Calculated properties

* tetragonal Be3SiAs2Se2 [P-4m2]: hybrid DFT (HSE06) calculated E_gap 1.9 eV
* cubic Zn4Be3Si3O13 [P-43n]: hybrid DFT (HSE06) calculated E_gap 5.2 eV